DFT (r2SCAN) run on tetragonal CuLi3O3 (P42/mnm) finished: average volume per atom = 9.5 Å³ per atom
DFT (r2SCAN) run on rhombohedral ordered Hf0.5Zr0.5O2 (R-3m) finished: average volume per atom = 10.9 Å³ per atom